## a-InGaZnO$_{4}$, Ga atom (bonded to 5 O; 2.80 Å from the defect) at interstitial H (charge -1; as a hydroxyl; nearest metals In at 2.6 Å, Zn at 2.6 Å, Ga at 2.7 Å, Ga at 2.8 Å and In at 3.0 Å)
HSE06 on r²SCAN geometries results
remark: such values missed their lab check; a learned potential made the glass; metals trap two of the electrons, and in HSE06 such forms are almost never as stable as charge +1; includes a lasting rearrangement of the glass; the sign means little, as η is near 1
⁷¹Ga quadrupole coupling constant (C_Q): -23.4 MHz